Within r2SCAN meta-GGA, the (100) surface of Ti2Al5 in C2/m (5.7 Å film) is found to have a workfunction of 3.39 eV.

the (100) Ag2Sn surface in I4/mmm (9.1 Å film) was studied in HISS+SOC, where its workfunction equals 4.19 eV.

Within DFT-LDA, the (100) AlAs2B surface in P-4m2 (12.8 Å film) is found to have a workfunction of 4.80 eV.

Within r2SCAN meta-GGA, a vanadium atom occupying a Ta lattice site in a sheet of TaTe2 (1 in 12) is found to have a workfunction of 5.03 eV.

the (110) NiRhY4 surface in C2/c (12.4 Å film) was studied in DFT (PBEsol), where its workfunction equals 3.35 eV.

The (100) surface of RhPt3 in I4/mmm (3.9 Å film) was studied in WC, where its workfunction equals 5.66 eV.

A film with its surfaces parallel to the (0001) planes of In3Rh2 (about 11 Å thick) was studied in HSE06 hybrid DFT (remark: doubtful), where its workfunction equals 4.25 eV.

Within r2SCAN meta-GGA, a 2D form of ReS4W in Cm (1 layer) is found to have a workfunction of 4.41 eV.

A neutral Ta-on-Hf antisite in a sheet of Hf2TaSe6 (36-atom cell) was studied in r2SCAN meta-GGA, where its workfunction equals 5.13 eV.

Within r2SCAN meta-GGA, the (110) Nb5V surface in C2/m (6.1 Å film) is found to have a workfunction of 3.50 eV.

the (100) CaNb2O6Sr surface in I-42m (8.4 Å film) was studied in r2SCAN meta-GGA, where its workfunction equals 2.61 eV.

Within DFT (PBEsol), a P atom occupying a S lattice site (PS) (next to 2 Nb and 1 W) in a sheet of NbS2Te2W (1 in 12) (remark: doubtful: the cells may differ in a second way, such as a distortion that only some of them made, so their differences needn't come from the stated change) is found to have a workfunction of 4.90 eV.